DFT results

SiC (space group P63mc), recoiling C atom, 4H polytype, on one of the polytype's inequivalent sites, bonded to 4 Si, 192-atom cell at 0 K, kicked along [0.01 0.04 -0.05 1], 69° from pointing at a bonded neighbour, on a line that passes 0.1 Å from the Si atom 3.1 Å ahead, one trajectory after a recoil of 67.5 eV; RPBE on r2SCAN geometries (remark: not checked against measurements); maximum potential energy along the trajectory relative to the perfect crystal: 48.82 eV
MoS2, S recoil, 2H, bonded to 3 Mo, 150-atom periodic cell, 0 K, lattice optimised with r2SCAN+rVV10, four-index PKA direction [-0.18 -0.82 1 0.12], 50° from the closest bond, path 0.8 Å from the Mo atom lying 3.9 Å ahead, E_R = 24.8 eV (single run); r2SCAN molecular dynamics; E_pot(t = 441.32 fs) − E_pot(perfect crystal): 13.51 eV; E_pot(t = 662.51 fs) − E_pot(perfect crystal): 12.43 eV
Si2N2O, O recoil, sinoite, lattice axes ordered c < b < a, site with 2 bonds to Si, 200-atom cell, 0 K, primary knock-on directed roughly 3° off one of its bonds, towards the atom at its other end, 3° from the nearest bond direction, 84° from the c axis, line passing 0.1 Å from the Si atom 1.6 Å ahead, single MD trajectory, recoil energy 51.4 eV; RPBE on r2SCAN geometries (remark: not checked against measurements; the pseudopotentials are a few % off in the closest collision); maximum potential energy along the trajectory relative to the perfect crystal: 37.40 eV
AlSb (space group F-43m), Sb recoil, one 24.8 eV recoil event along [-0.08 -1 -0.75] in a 144-atom cell at 0 K, 4-fold coordinated by Al, launched 33° from the vector to a bonded neighbour, initial line of flight passing 0.7 Å from the Sb atom 4.3 Å ahead; r2SCAN molecular dynamics; E_pot(t = 863.75 fs) − E_pot(perfect crystal): 12.67 eV; E_pot(t = 1291.5 fs) − E_pot(perfect crystal): 10.02 eV; E_pot(t = 1936.32 fs) − E_pot(perfect crystal): 7.18 eV
InP (space group F-43m), recoiling P atom, bonded to 4 In, 144-atom cell at 0 K, kicked along [0.17 -1 0.01], 48° from pointing at a bonded neighbour, on a line that passes 1.7 Å from the In atom 4.6 Å ahead, one trajectory after a recoil of 15.7 eV; HSE06 on r2SCAN geometries (remark: not checked against measurements); maximum potential energy along the trajectory relative to the perfect crystal: 12.91 eV
GaSb (space group F-43m), recoiling Sb atom, bonded to 4 Ga, 144-atom cell at 0 K, kicked along [-0.2 -1 -0.57], 29° from pointing at a bonded neighbour, on a line that passes 1.3 Å from the Ga atom 2.3 Å ahead, one trajectory after a recoil of 14.3 eV; r2SCAN molecular dynamics; E_pot(t = 865.62 fs) − E_pot(perfect crystal): 7.18 eV